HSE06//r²SCAN+rVV10 predicts that the removal of one surface atom as AlF3(g) on rearranged form of amorphous Al2O3 with OH, after adsorbing 3.6 HF per nm² (1.11 nm² cell) (remark: not checked against measurements; a rebuilt layer, which a real surface needn't reach; an upper bound; one patch of a glass that a learned potential made) has a removal energy (at the easiest site found, with any ligands taken from the surface) of 3.90 eV.
rev-vdW-DF2//r²SCAN+rVV10 predicts that the removal of one surface atom as SiHBr2(g) on initially bare Si(111)-(2×2) adatom–rest-atom surface after adsorption of 5.9 HBr per nm² (surface unit cell of 1.53 nm²) (remark: not checked against measurements; a rebuilt layer, which a real surface needn't reach; an upper bound) has a removal energy (at the easiest site found, with any ligands taken from the surface) of 3.03 eV.
RPBE//r²SCAN+rVV10 gives the removal of one surface atom as SiO(g) on 4H-SiC(11$\bar{2}$0), clean before adsorbing 29.8 O nm⁻² (surface unit cell of 1.07 nm²) (remark: not checked against measurements; a rebuilt layer, which a real surface needn't reach; an upper bound) a removal energy (at the easiest site found, with any ligands taken from the surface) of 4.67 eV.
HSE06//r²SCAN+rVV10 gives the removal of one surface atom as GeCl4(g) on germanium (100)-(2×1) with a single hydrogen on each dimer atom, after adsorbing 4.7 HCl per square nanometre (surface unit cell of 1.28 nm²) (remark: not checked against measurements; a rebuilt layer, which a real surface needn't reach; an upper bound) a removal energy (at the easiest site found, with any ligands taken from the surface) of 2.08 eV.
r²SCAN+rVV10 predicts that the removal of one surface atom as NH3(g) on initially bare GaN(10-10), after adsorbing 3.0 HBr per nm² (0.99 nm² cell) (remark: not checked against measurements; an upper bound) has a removal energy (at the easiest site found, with any ligands taken from the surface) of 5.86 eV.